compound, case, functional, remark, result
perovskite SrTiO3 with 3 Ba for Sr in 4 formula units, "lowest arrangement found, (001) film clamped to the lattice of SrMoO3, space group Pm, pseudocubic axes a ≤ b", DFT (LDA), not checked against measurements; for one orientation of the dopants; omits the quantum motion that keeps real SrTiO3 non-polar; includes local shifts around the defects, mean polar displacement of Ti along a 0.056 Å; mean polar displacement of Ti along b 0.056 Å; mean polar displacement of Ti along c 0.073 Å
rutile TiO2 with 1 Sn for Ti in 8 formula units, "(101) film clamped to the lattice of SnO2, space group P1, the ideal rutile cell's axes", r2SCAN+rVV10, not checked against measurements; for one orientation of the dopants; undoped rutile TiO2 comes out much too soft; includes local shifts around the defects, mean polar displacement of Ti along a 0.028 Å; mean polar displacement of Ti along b 0.028 Å; mean polar displacement of Ti along c 0.009 Å
perovskite BaTiO3 with 2 interstitial H and 1 Ba vacancy in 8 formula units, "lowest arrangement found, stress-free, space group P1, pseudocubic axes a ≤ b ≤ c", r2SCAN+rVV10, not checked against measurements; includes local shifts around the defects, mean polar displacement of Ti along a 0.031 Å; mean polar displacement of Ti along b 0.115 Å; mean polar displacement of Ti along c 0.125 Å
perovskite SrTiO3, "(001) film clamped to the lattice of LaNiO3, space group I4cm, pseudocubic axes a ≤ b", r2SCAN+rVV10, not checked against measurements; omits the quantum motion that keeps real SrTiO3 non-polar, mean polar displacement of Ti along a 0.000 Å; mean polar displacement of Ti along b 0.000 Å; mean polar displacement of Ti along c 0.120 Å
perovskite-phase SrTiO3 with Zr occupying 1 of the Ti sites in 4 formula units, "(110) epilayer on SrRuO3 with no strain relaxation, space group P1, pseudocubic axes chosen so that a ≤ b", DFT (PBEsol), not checked against measurements; for one orientation of the dopants; omits the quantum motion that keeps real SrTiO3 non-polar; includes local shifts around the defects, mean polar displacement of Ti along a 0.065 Å; mean polar displacement of Ti along b 0.060 Å; mean polar displacement of Ti along c 0.058 Å
"perovskite SrTiO3:Zn,Nb (1 Zn_Ti + 2 Nb_Ti per 4 f.u.)", "minimum-energy configuration among those sampled, fully optimized, P1 symmetry, a ≤ b ≤ c in pseudocubic notation", DFT (PBEsol), not checked against measurements; omits the quantum motion that keeps real SrTiO3 non-polar; includes local shifts around the defects, mean polar displacement of Ti along a 0.053 Å; mean polar displacement of Ti along b 0.078 Å; mean polar displacement of Ti along c 0.106 Å
rutile TiO2 with 1 Gd for Ti and 1 interstitial H in 8 formula units, "lowest arrangement found, stress-free, space group P1, the ideal rutile cell's axes a ≤ b", r2SCAN+rVV10, not checked against measurements; undoped rutile TiO2 comes out much too soft; includes local shifts around the defects, mean polar displacement of Ti along a 0.083 Å; mean polar displacement of Ti along b 0.059 Å; mean polar displacement of Ti along c 0.012 Å
rutile TiO2 with 2 Al_Ti and 1 V_O per 16-f.u. cell, "lowest arrangement found, (110) film at -2% biaxial strain, space group Fmm2, the ideal rutile cell's axes a ≤ b", DFT (PBEsol), not checked against measurements; the rutile cell can't hold a distortion that may lower it; for one orientation of the dopants; undoped rutile TiO2 comes out much too soft; includes local shifts around the defects, mean polar displacement of Ti along a 0.001 Å; mean polar displacement of Ti along b 0.001 Å; mean polar displacement of Ti along c 0.000 Å; ionic polarization from formal charges 0.8 μC/cm²
Al-doped rutile TiO2 with 1 Al replacing Ti and 1 interstitial Li per 8 formula units, "stress-free P1 cell, most stable atomic arrangement found, axes from the ideal rutile unit cell (a ≤ b)", DFT (LDA), not checked against measurements; undoped rutile TiO2 comes out much too soft; includes local shifts around the defects, mean polar displacement of Ti along a 0.046 Å; mean polar displacement of Ti along b 0.002 Å; mean polar displacement of Ti along c 0.017 Å
Ruddlesden-Popper Sr3Ti2O7 with 1 La for Sr and 1 Na for Sr in 2 formula units, "lowest arrangement found, stress-free, space group P1, the ideal Ruddlesden-Popper cell's axes a ≤ b", r2SCAN+rVV10, not checked against measurements; includes local shifts around the defects, mean polar displacement of Ti along a 0.008 Å; mean polar displacement of Ti along b 0.004 Å; mean polar displacement of Ti along c 0.059 Å
rutile TiO2 with 2 Al_Ti and 1 V_O per 8-f.u. cell, "most stable of the arrangements considered, (101) epilayer, 50% of the pseudomorphic strain on RuO2, symmetry P1, ideal rutile lattice directions", DFT (LDA), not checked against measurements; undoped rutile TiO2 comes out much too soft; includes local shifts around the defects, mean polar displacement of Ti along a 0.032 Å; mean polar displacement of Ti along b 0.030 Å; mean polar displacement of Ti along c 0.041 Å; ionic polarization from formal charges 11.1 μC/cm²
"(La, Al) co-substituted perovskite SrTiO3 (1 La on Sr sites and 1 Al on Ti sites per 4 formula units)", "lowest-energy arrangement identified, (001) epitaxial film, biaxial misfit strain -2%, P2, a_pc ≤ b_pc", DFT (LDA), not checked against measurements; for one orientation of the dopants; omits the quantum motion that keeps real SrTiO3 non-polar; includes local shifts around the defects, mean polar displacement of Ti along a 0.000 Å; mean polar displacement of Ti along b 0.000 Å; mean polar displacement of Ti along c 0.006 Å; ionic polarization from formal charges 0.4 μC/cm²
8-formula-unit perovskite CaTiO3 cell containing 2 Y in place of Ti and 1 vacant O site, "minimum-energy configuration among those sampled, fully optimized, P1 symmetry, a ≤ b ≤ c in pseudocubic notation", DFT (LDA), not checked against measurements; includes local shifts around the defects, mean polar displacement of Ti along a 0.070 Å; mean polar displacement of Ti along b 0.020 Å; mean polar displacement of Ti along c 0.096 Å
"(La, H) co-doped anatase TiO2 (1 La_Ti + 1 H_i in 16 f.u.)", "lowest-energy configuration found, zero stress, space group Pm, axes of the ideal anatase cell with a ≤ b", r2SCAN+rVV10, not checked against measurements; includes local shifts around the defects, mean polar displacement of Ti along a 0.006 Å; mean polar displacement of Ti along b 0.000 Å; mean polar displacement of Ti along c 0.010 Å; ionic polarization from formal charges 2.8 μC/cm²
rutile TiO2–HfO2 with (101) superlattice ordering, "Pc phase at zero stress, repeating sequence of 1 and 1 cation layers, referred to the undistorted rutile axes", DFT (LDA), not checked against measurements; undoped rutile TiO2 comes out much too soft, mean polar displacement of Ti along a 0.108 Å; mean polar displacement of Ti along b 0.000 Å; mean polar displacement of Ti along c 0.059 Å
rutile TiO2 with 2 Nd_Ti and 1 V_O per 12-f.u. cell, "stress-free P1 cell, most stable atomic arrangement found, axes from the ideal rutile unit cell (a ≤ b)", DFT (LDA), "not checked against measurements; the rutile cell is partly reconstructed; the rutile cell can't hold a distortion that may lower it; an anion lies between two sites, so this means little; undoped rutile TiO2 comes out much too soft; includes local shifts around the defects", mean polar displacement of Ti along a 0.077 Å; mean polar displacement of Ti along b 0.075 Å; mean polar displacement of Ti along c 0.017 Å
anatase TiO2 supercell of 8 formula units with 1 Pb and 2 Ta substituting for Ti, "lowest in energy of the arrangements tried, cell shape and volume relaxed, space group P2, parent anatase cell axes with a ≤ b", r2SCAN+rVV10, not checked against measurements; functionals disagree on how polar it is; includes local shifts around the defects, mean polar displacement of Ti along a 0.006 Å; mean polar displacement of Ti along b 0.006 Å; mean polar displacement of Ti along c 0.000 Å; ionic polarization from formal charges 3.4 μC/cm²
anatase TiO2 with 2 La for Ti and 1 O vacancy in 12 formula units, "lowest arrangement found, stress-free, space group P1, the ideal anatase cell's axes a ≤ b", DFT (PBEsol), not checked against measurements; the anatase cell is partly reconstructed; includes local shifts around the defects, mean polar displacement of Ti along a 0.033 Å; mean polar displacement of Ti along b 0.037 Å; mean polar displacement of Ti along c 0.015 Å; ionic polarization from formal charges 14.0 μC/cm²
"TiO2:Hf (rutile, 1 Hf_Ti in 8 f.u.)", "(101)-oriented film, in-plane lattice fixed to that of SnO2, space group P1, axes as in undistorted rutile", r2SCAN+rVV10, not checked against measurements; for one orientation of the dopants; undoped rutile TiO2 comes out much too soft; includes local shifts around the defects, mean polar displacement of Ti along a 0.031 Å; mean polar displacement of Ti along b 0.028 Å; mean polar displacement of Ti along c 0.013 Å
Ruddlesden-Popper Sr3Ti2O7 supercell (2 f.u.) containing 2 La and 2 Na on the Sr sublattice, "lowest arrangement found, stress-free, space group Cc, the ideal Ruddlesden-Popper cell's axes a ≤ b", DFT (PBEsol), not checked against measurements; includes local shifts around the defects, mean polar displacement of Ti along a 0.007 Å; mean polar displacement of Ti along b 0.007 Å; mean polar displacement of Ti along c 0.101 Å
anatase TiO2 with 1 Al for Ti and 1 F for O in 8 formula units, "lowest arrangement found, stress-free, space group Cm, the ideal anatase cell's axes a ≤ b", DFT (PBEsol), not checked against measurements; includes local shifts around the defects, mean polar displacement of Ti along a 0.018 Å; mean polar displacement of Ti along b 0.000 Å; mean polar displacement of Ti along c 0.050 Å; ionic polarization from formal charges 7.7 μC/cm²
rutile TiO2 with 1 Ba_Ti and 1 V_O per 16-f.u. cell, "stress-free P1 cell, most stable atomic arrangement found, axes from the ideal rutile unit cell (a ≤ b)", DFT (PBEsol), not checked against measurements; the rutile cell is partly reconstructed; the rutile cell can't hold a distortion that may lower it; undoped rutile TiO2 comes out much too soft; includes local shifts around the defects, mean polar displacement of Ti along a 0.156 Å; mean polar displacement of Ti along b 0.039 Å; mean polar displacement of Ti along c 0.035 Å
"TiO2:Ga,Cl (rutile, 2 Ga_Ti + 2 Cl_O in 8 f.u.)", "lowest-energy configuration found, relaxed to zero stress, space group Cm, parent rutile axes with a ≤ b", r2SCAN+rVV10, not checked against measurements; undoped rutile TiO2 comes out much too soft; includes local shifts around the defects, mean polar displacement of Ti along a 0.072 Å; mean polar displacement of Ti along b 0.072 Å; mean polar displacement of Ti along c 0.051 Å
perovskite SrTiO3 with 4 Ca for Sr in 8 formula units, "one quasi-random cell, (001) film at -3% biaxial strain, space group P42mc, pseudocubic axes a ≤ b", r2SCAN+rVV10, not checked against measurements; the perovskite cell's tilts and polarity may come from its cation order; for one orientation of the dopants; omits the quantum motion that keeps real SrTiO3 non-polar; includes local shifts around the defects, mean polar displacement of Ti along a 0.000 Å; mean polar displacement of Ti along b 0.000 Å; mean polar displacement of Ti along c 0.265 Å
Ga-doped rutile TiO2 with 2 Ga replacing Ti and 2 interstitial H per 8 formula units, "stress-free P1 cell, most stable atomic arrangement found, axes from the ideal rutile unit cell (a ≤ b)", r2SCAN+rVV10, not checked against measurements; undoped rutile TiO2 comes out much too soft; includes local shifts around the defects, mean polar displacement of Ti along a 0.041 Å; mean polar displacement of Ti along b 0.022 Å; mean polar displacement of Ti along c 0.035 Å; ionic polarization from formal charges 7.4 μC/cm²
rutile TiO2, "(110) film strained 25% of the way to the lattice of SnO2, space group Ima2, the ideal rutile cell's axes a ≤ b", DFT (PBEsol), not checked against measurements; functionals disagree on whether it's polar; undoped rutile TiO2 comes out much too soft, mean polar displacement of Ti along a 0.000 Å; mean polar displacement of Ti along b 0.000 Å; mean polar displacement of Ti along c 0.108 Å
"TiO2:Hf (rutile, 1 Hf_Ti in 8 f.u.)", "(101)-oriented film, in-plane lattice fixed to that of MoO2, space group P1, axes as in undistorted rutile", DFT (PBEsol), not checked against measurements; for one orientation of the dopants; undoped rutile TiO2 comes out much too soft; includes local shifts around the defects, mean polar displacement of Ti along a 0.027 Å; mean polar displacement of Ti along b 0.031 Å; mean polar displacement of Ti along c 0.006 Å
perovskite SrTiO3 with 2 In for Ti and 1 O vacancy in 8 formula units, "lowest arrangement found, stress-free, space group P1, pseudocubic axes a ≤ b ≤ c", r2SCAN+rVV10, not checked against measurements; omits the quantum motion that keeps real SrTiO3 non-polar; includes local shifts around the defects, mean polar displacement of Ti along a 0.022 Å; mean polar displacement of Ti along b 0.034 Å; mean polar displacement of Ti along c 0.078 Å
perovskite compound SrTiO3, "(001) thin film at a biaxial misfit strain of -0.5%, Cm symmetry, a ≤ b in pseudocubic notation", DFT (PBEsol), not checked against measurements; functionals disagree on whether it's polar; its symmetry isn't settled; omits the quantum motion that keeps real SrTiO3 non-polar, mean polar displacement of Ti along a 0.027 Å; mean polar displacement of Ti along b 0.000 Å; mean polar displacement of Ti along c 0.061 Å
rutile TiO2 with 1 Nd for Ti and 1 F for O in 8 formula units, "lowest arrangement found, stress-free, space group P1, the ideal rutile cell's axes a ≤ b", DFT (PBEsol), not checked against measurements; the rutile cell is partly reconstructed; undoped rutile TiO2 comes out much too soft; includes local shifts around the defects, mean polar displacement of Ti along a 0.035 Å; mean polar displacement of Ti along b 0.037 Å; mean polar displacement of Ti along c 0.002 Å
"TiO2:In,Cl (rutile, 1 In_Ti + 1 Cl_O in 8 f.u.)", "lowest-energy configuration found, relaxed to zero stress, space group Cm, parent rutile axes with a ≤ b", DFT (PBEsol), not checked against measurements; undoped rutile TiO2 comes out much too soft; includes local shifts around the defects, mean polar displacement of Ti along a 0.102 Å; mean polar displacement of Ti along b 0.077 Å; mean polar displacement of Ti along c 0.000 Å
"(Mg, Ta) co-doped rutile TiO2 with 1 Mg and 2 Ta on Ti sites in 8 formula units", "most stable configuration found, fully relaxed cell, orthorhombic Imm2, parent rutile axes with a ≤ b", DFT (PBEsol), not checked against measurements; functionals disagree on how polar it is; undoped rutile TiO2 comes out much too soft; includes local shifts around the defects, mean polar displacement of Ti along a 0.041 Å; mean polar displacement of Ti along b 0.041 Å; mean polar displacement of Ti along c 0.000 Å